| crystal | symmetry | case | functional | remark | result |
|---|---|---|---|---|---|
| amorphous InGaZnO4 (cooled at 270 K/ps) | - | O atom (bonded to 2 In and 1 Ga; 2.47 Å from the defect) at an O vacancy (charge +2; the missing O was bonded to 3 In and 1 Ga; nearest metals In at 2.0 Å, In at 2.2 Å, Ga at 2.8 Å, In at 2.8 Å and In at 3.5 Å) | HSE06 on r²SCAN geometries | such values missed their lab check; a learned potential made the glass; the structure isn't a minimum in HSE06; includes a lasting rearrangement of the glass | ¹⁷O quadrupole coupling constant (C_Q) 5.79 MHz |
| gaseous MoO2(NH2) | - | name: amidodioxomolybdenum | binary-encounter-Bethe (BEB) theory on Hartree-Fock orbitals with an ωB97M-V threshold | not checked against measurements; Hartree-Fock's electronic state may differ from DFT's | maximum total electron-impact ionization cross section 8.93 Å²; electron energy at which the ionization cross section peaks 91 eV |
| Ru (ruthenium) | Fm-3m | Cr_Ru at the (111) CTB | r²SCAN | - | magnetic moment of Cr at the site nearest the fault plane 1.90 μ_B; magnetic moment of Cr far from the fault 2.29 μ_B |
| isolated system of one neutral cesium atom and one neutral hafnium atom | - | lowest state found, φ defined by V(r) = (Z_1Z_2e²/4πε_0r)φ(r) | scalar-relativistic r²SCAN | not checked against measurements | screening function φ(0.4 Å) 0.0593; screening function φ(0.45 Å) 0.0460; screening function φ(0.5 Å) 0.0364; screening function φ(0.6 Å) 0.0239; screening function φ(0.7 Å) 0.0159; screening function φ(0.8 Å) 0.0108 |
| Ti_Al in RuAl(100) (Al termination, depth 5.8 Å) | - | - | BEEF-vdW on rescaled rev-vdW-DF2 geometries | the same calculation in rev-vdW-DF2 missed its lab check on pure metals | substitution energy of Ti for Al relative to bulk Ti and bulk Al -0.57 eV |
| gas-phase negative ion formation via e⁻ + MnOBr2 → MnOBr + Br⁻ | - | - | B2GP-PLYP-D3(BJ)//ωB97X-D3(BJ) | not checked against measurements; spin-contaminated | reaction threshold energy from thermochemistry at 0 K -1.47 eV |
| bridged organosilica glass (SiCOH) with 25% CH2 and 75% O bridges (simulated as Si32C16O48H32) | - | reaction Si-C + HF → Si-F + H-C of one molecule with one Si-C bond, mean value for 3 representative bonds | rev-vdW-DF2 on r²SCAN+rVV10 geometries | barely checked against measurements; the glass is a bond-switching model; probably about 0.2 eV too low, to judge by coupled cluster on molecules | energy of the activated complex relative to the free gas and the bare glass 1.53 eV; activation barrier ΔE‡ referenced to the molecule's most stable precursor state at the bond 2.00 eV |
| polar orthorhombic Hf0.5Zr0.5O2 whose cation sites are 12.5% La and 6.25% Ce, with 3.12% of the O sites vacant to compensate | - | stress-free, Hf13Zr13La4Ce2O62 SQS supercell, one configuration | r²SCAN+rVV10 | not checked against measurements; the polar phase is strongly distorted | bulk modulus (Voigt–Reuss–Hill average) 203 GPa; Hill-averaged shear modulus 88 GPa |
| SF6 adsorbed on a freestanding MoS2 monolayer with one S vacancy per 16 top-layer S sites | - | non-dissociative adsorption, θ = 0.72 nm⁻² | r²SCAN+rVV10 | not checked against measurements | energy of adsorption, negative when adsorption is favorable -0.29 eV |
| β-gallium oxide | C2/m | O self-interstitial (O_i), charge +1, spin 1/2, about C1 symmetry, nucleus: Ga with 6 O at 1.92 to 2.06 Å, 2.94 Å from the atom with the most spin | DD-PBE0 on HSE06 geometries | - | e²qQ/h for ⁶⁹Ga -11.7 MHz; Voronoi spin population of the atom -0.002 electrons |
| cyclo[CH(O)CHCHCHCH]* on Cu(111) | - | - | optB88-vdW//rev-vdW-DF2 | the same calculation in rev-vdW-DF2 missed its lab check | energy of formation from H2O(g), CH4(g) and H2(g) 6.44 eV |
| cation-deficient wurtzite AlN with 2.08% of cation sites vacant to compensate O on 6.25% of anion sites | - | (0001) film, biaxial misfit strain -3%, Al47N45O3 computational cell | LDA | not checked against measurements | a-axis lattice constant 2.997 Å; cell length c 5.019 Å |
| isolated system of one neutral yttrium atom and one neutral cadmium atom | - | most stable electronic state found within the spin-unrestricted approach | scalar-relativistic r²SCAN | - | number of excess majority-spin electrons at a distance of 1.3 Å 3; number of excess majority-spin electrons at a distance of 1.4 Å 3; number of excess majority-spin electrons at a distance of 1.5 Å 3; number of excess majority-spin electrons at a distance of 1.6 Å 3; number of excess majority-spin electrons at a distance of 1.8 Å 3; number of excess majority-spin electrons at a distance of 2 Å 3 |
| Zr (zirconium) | P63/mmc | slip by 1/3[1-100] on the (0001) plane, 2% in-plane biaxial tension (strain) | PBEsol on r²SCAN geometries | not checked against measurements | γ_us (normal relaxation only) 276 mJ/m²; generalized stacking fault energy (GSFE) at the end of the slip path, relaxed only normal to the fault plane 225 mJ/m² |
| H3PO4-induced Si–H bond breaking in the silicon model cluster Si(SiH3)3–H in water | - | adduct-free direct pathway, 1 M etchant, 3 added explicit waters | ωB97M-V/C-PCM//B3LYP-D4 | this method missed its lab check | Gibbs free energy of the reactant complex relative to the separated reactants at 25 °C 35.3 kJ mol⁻¹; ΔG_TS relative to the free reactants at 25 °C (Si–O formed, Si–H broken, 2 H transferred) 132.9 kJ mol⁻¹; G_rel of the product complex (25 °C, reference: infinitely separated reactants) -19.9 kJ mol⁻¹ |
| slab model of the tetragonal ZrO2 (001) surface (P42/nmc, free-standing, 6 cation layers) | - | orientation given for a 3.6 × 3.6 × 5.2 Å bulk cell, each surface carrying 4 adsorbed H2O per 26 Å² | r²SCAN+rVV10 | not checked against measurements; it may have no barrier to the lower form; only metastable | surface stress σ_s parallel to the 5.08 Å side of the cell (+ tensile, − compressive) -0.99 N/m; surface stress perpendicular to the 5.08 Å cell edge (tensile positive) -0.98 N/m; absolute in-plane shear surface stress parallel to the 5.08 Å cell edge 1.29 N/m |
| clean (001)-oriented monoclinic HfO2 surface | - | C atom (in C2H5O; bonded to 3 H and C) of reacted EtOH (split into C2H5O (on Hf) and H (on O)), adsorption density 0.95 nm⁻² | PBEsol ΔSCF on r²SCAN+rVV10 geometries | not checked against measurements; the surface is metastable, as it has a lower form; other products may be lower | core-level C 1s binding-energy shift (relative to C bonded to 3 H and C in gaseous EtOH) -0.49 eV |
| dissociation of adsorbed CHCH2CH2C into adsorbed CCH2CH2C and H on Ir(111) | - | - | harmonic transition-state theory on optB88-vdW//rev-vdW-DF2 | the same calculation in rev-vdW-DF2 missed its lab check on barriers; the saddle has no imaginary mode on a rigid slab | decadic logarithm of the forward rate coefficient in s⁻¹ at 200 °C 12.7; decadic logarithm of the forward rate coefficient in s⁻¹ at 300 °C 12.7; decadic logarithm of the forward rate coefficient in s⁻¹ at 400 °C 12.8; log10 of the reverse rate constant in s⁻¹ at 300 °C, per site at unit coverages 6.5 |
| diamond (carbon) | - | defect pair of a C self-interstitial and substitutional As (C_i–As_C), charge 0, Cs symmetry, local vibrational mode: the 3rd highest of 4 found about its light atoms | r²SCAN | the defect's name may not fit its relaxed structure; the defect has a further local mode, which wasn't calculated | harmonic vibrational frequency 1466 1/cm; ω_harm (¹²C → ¹³C at the defect's C) 1457 1/cm |
| P-doped wurtzite AlN (4.17% anion substitution) | - | Al48P2N46 cell at its equilibrium lattice parameters | r²SCAN+rVV10 | - | effective coordination number of aluminum 3.9; mean bond length at Al sites 1.899 Å; effective coordination number of nitrogen 4.0; mean bond length at N sites 1.896 Å; effective coordination number of phosphorus 4.2; mean bond length at P sites 2.249 Å |
| gas-phase ion-pair formation e⁻ + AlHEt2 → AlEt2⁺ + H⁻ + e⁻ | - | - | ωB97M-V//ωB97X-D3(BJ) | not checked against measurements | reaction threshold energy from thermochemistry at 0 K 8.81 eV |
| the Σ75 (7-51)[11-2] symmetric tilt grain boundary in fcc Ag | - | - | PBEsol | the same calculation in r2SCAN missed its lab check; a lower structure may exist | GB energy 0.488 J m⁻² |
| rutile tin dioxide | - | defect pair of a N substitutional on O and a N substitutional on O (N_O–N_O), most stable configuration of each charge state | DD-r²SCAN | not checked against measurements | relaxation volume in charge state -1 with the Fermi level at the valence band maximum 6.1 Å³; charge-state -1 relaxation volume, Fermi level pinned to the conduction band edge -2.5 Å³ |
| dissociation of adsorbed CH3N(C)CH2 into adsorbed CH3N(C)CH and H on Rh(111) | - | - | RPBE//rev-vdW-DF2 | - | intrinsic activation energy of the surface step, from the adsorbed reactant 0.75 eV |